r2SCAN predicts that Zn3Sr3Ba in #166 has a magnetic moment per atom of 0.1 μB/atom.

r2SCAN gives ZnAu5Mg in #123 an absorptive part of the interband relative permittivity at 0.5 eV of 72, an absorptive part of the interband relative permittivity at 0.75 eV of 38, an absorptive part of the interband relative permittivity at 1 eV of 28, an absorptive part of the interband relative permittivity at 1.25 eV of 19, an absorptive part of the interband relative permittivity at 1.5 eV of 12 and an absorptive part of the interband relative permittivity at 2 eV of 6.6.

r2SCAN gives Pt5RhMo2 in #38 a L* value of 83, an a* value of 2, a b* (CIELAB color) of -5 and a chroma (C*_ab) of 6.

r2SCAN gives Rh4MgSr2P3 in #115 an absorptive part of the interband relative permittivity at 3 eV of 9.7 and an absorptive part of the interband relative permittivity at 5 eV of 5.1.

r2SCAN gives Sr6CuZn in Amm2 a product of resistivity and electron mean free path along the least favourable axis of 44.6 ×10⁻¹⁶ Ω m² and a transport spin polarisation of 10 %.

r2SCAN+rVV10 shifted to the HSE06 gap gives CeCmBr6 in #38 a refractive index n along [100] at λ = 589 nm of 1.95, a refractive index n_b at 589 nm of 1.98 and a refractive index along the c axis at 589 nm of 1.89.

r2SCAN gives CuSrSi in #194 an absorptive part of the interband relative permittivity at 3 eV of 3.4 and an absorptive part of the interband relative permittivity at 5 eV of 4.9.

r2SCAN gives Pt4GdLi in #216 a shortest Pt–Pt distance of 2.65 Å, a minimum Gd–Pt interatomic distance of 3.12 Å and a minimum Li–Pt interatomic distance of 3.12 Å.

r2SCAN predicts that Rh4NiV5 in #47 has a density of 9.13 g/cm^3.

r2SCAN shifted to the HSE06 gap gives BaNb2O11P2 in #167 a n(E ⊥ c) at 589 nm of 1.97 and a refractive index along the c axis at 589 nm of 1.96.

r2SCAN+U gives CdSnVF6 in P-31c an energy above the convex hull of 100 meV atom⁻¹, a density of 4.77 g/cm^3 and a formation enthalpy with spin-orbit coupling of -2.552 eV/atom.

r2SCAN predicts that BiRh3La in #74 has an average Bader volume per La atom of 20.5 Å^3, an average Bader volume per Rh atom of 18.9 Å^3 and an average Bader volume per Bi atom of 23.1 Å^3.

r2SCAN+rVV10 gives C9H24Al2N2 in P2/c a conduction-band effective mass of 0.78 m_0.

r2SCAN predicts that CaPt7Sb2P2 in I4/mmm has an electronic density of states N(E_F) with SO coupling of 0.47 per eV per atom.

r2SCAN predicts that CuPdO2 in Pmmm has a paramagnetic Curie–Weiss temperature of -197 K.

r2SCAN+U+rVV10 gives CoCuTlCl4 in #82 an energy above the convex hull of 77 meV atom⁻¹, a density of 4.19 g/cm^3 and a formation enthalpy with spin-orbit coupling of -0.859 eV/atom.